{"compound": "cubic Au (gold)", "space_group": "Fm-3m", "system": "substrate-free layer, 3.06 nm thick, parallel to the (110) plane, 21-layer slab at 300 K, current in the [1-10] direction, from site projections within atomic spheres", "method": "r²SCAN", "surface-state fraction GSS/G of the ballistic conductance (states over 75% localised within 5 Å of the surface) [%]": 0.0}
{"compound": "cubic NiAl (nickel monoaluminide)", "space_group": "Pm-3m", "system": "substrate-free layer, 3.04 nm thick, parallel to the (110) plane, 15-atomic-layer slab, ordered H adsorption on the top side at 8.6 × 10¹⁴ atoms/cm², conduction along [001] at 300 K, site-projected within atomic spheres", "method": "r²SCAN", "surface-state fraction GSS/G of the ballistic conductance (states over 75% localised within 5 Å of the surface) [%]": 3}
{"compound": "cubic CoSi2 (cobalt disilicide)", "space_group": "Fm-3m", "system": "substrate-free layer, 2.97 nm thick, parallel to the (111) plane, [10-1] transport at 300 K, 29-atomic-layer slab with two Si-terminated surfaces, each cleaved 1.53 Å above the underlying Si layer, from projections onto atom-centered spheres", "method": "r²SCAN", "surface-state fraction GSS/G of the ballistic conductance (states over 75% localised within 5 Å of the surface) [%]": 3}
{"compound": "WC", "space_group": "P-6m2", "system": "free-standing 4.12 nm thick (0001) film, 29 atomic layers, both faces W-terminated, 300 K, current along [11-20], by projection on atomic spheres", "method": "r²SCAN", "surface-state fraction GSS/G of the ballistic conductance (states over 75% localised within 5 Å of the surface) [%]": 26}
{"compound": "hexagonal Os (osmium)", "space_group": "P63/mmc", "system": "substrate-free layer, 3.09 nm thick, parallel to the (10-10) plane, 26 atomic planes, top and bottom Os-terminated, each 0.79 Å from the next plane inward as cut, 300 K, [1-210] transport direction, from projections on atom-centered spheres", "method": "r²SCAN", "remark": "magnetic here, unlike the bulk, perhaps spuriously; functionals differ widely on its moments", "surface-state fraction GSS/G of the ballistic conductance (states over 75% localised within 5 Å of the surface) [%]": 13}
{"compound": "RuAl", "space_group": "Pm-3m", "system": "free-standing 3.01 nm thick (111) film, 35 atomic layers, both faces Al-terminated, 300 K, current along [10-1], by projection on atomic spheres", "method": "r²SCAN", "surface-state fraction GSS/G of the ballistic conductance (states over 75% localised within 5 Å of the surface) [%]": 4}
{"compound": "cubic CoAl (cobalt aluminide)", "space_group": "Pm-3m", "system": "substrate-free layer, 3.02 nm thick, parallel to the (111) plane, 37-atomic-layer slab, Al termination on both surfaces, 300 K, current ∥ [10-1], atomic-sphere projection", "method": "PBEsol", "surface-state fraction GSS/G of the ballistic conductance (states over 75% localised within 5 Å of the surface) [%]": 11}
{"compound": "hexagonal MoP (molybdenum phosphide)", "space_group": "P-6m2", "system": "substrate-free layer, 4.93 nm thick, parallel to the (0001) plane, 31-atomic-layer slab, Mo termination on both surfaces, 300 K, current ∥ [11-20], atomic-sphere projection", "method": "r²SCAN", "surface-state fraction GSS/G of the ballistic conductance (states over 75% localised within 5 Å of the surface) [%]": 9}